r2SCAN+rVV10 gives a full inhibitor layer of isopropanol (bound by iPrOH → C3H7O* + ½ H2) on bare Ru(0001) (1.57 nm² cell, 3.8 molecules per nm²) a mean d_O-Ru at the adsorbate-surface interface of 2.17 angstrom, a mean fragment charge (Bader) for the largest adsorbed piece of a molecule of -0.55 e and a Δμ per cell vs. the uninhibited surface (positive for positive end outward) of 1.73 e Å.